First-principles data

r2SCAN+rVV10 on rescaled PBEsol geometries gives the [010]-oriented step edge on the (100) face of cobalt (space group Fm-3m) (non-reconstructed (301) vicinal slab, 1 ML step height, 5.2 Å terrace width) (remark: this method missed its lab check; a single point with large forces left, so relaxing it would change the energy) an E$_{step}$ per period along the step of 628 meV and an E$_{step}$ per unit length of 179.3 meV/Å.